Computed values

r2SCAN+rVV10 run on HNiOCl (P6_3mc, hexagonal) finished: E_f = -1.13 eV per atom
WC run on WNi8 (I4/mmm) (remark: doubtful: it includes the strain energy of another functional's geometry) finished: E_f = -0.09 eV per atom